First-principles data

compound & space group & system & theory & isotropic ¹³C hyperfine coupling a [MHz] & axial ¹³C hyperfine coupling b (A∥ = a + 2b) [MHz] & net spin on the atom (in its Voronoi cell) [electrons] \\
\hline
4H-SiC & P6$_3$mc & Ni substituting for Si, 4H polytype, charge -2, spin 1, on the hexagonal site of Si, about C3v symmetry, nucleus: C with 3 Si at 1.82 to 1.83 Å and 1 Ni at 2.02 Å, 2.02 Å from the atom with the most spin, mean of 3 alike & PBEsol on HSE06 geometries & 12.8 & 6.82 & 0.155 \\